Calculated properties

Tb3Co4In7 (C2/m) / GGA-PBE / cell length a 15.84 Å / cell length b 4.544 Å / c-axis lattice parameter 10.42 Å / lattice angle β of the conventional cell 129.4 °